| crystal | space group | method | calculated band gap [eV] | measured |
|---|---|---|---|---|
| cubic zirconium(IV) oxide | Fm-3m, no. 225 | PBE0@PBE | 6.1 | band gap 5.8 eV (cubic fluorite, indirect) |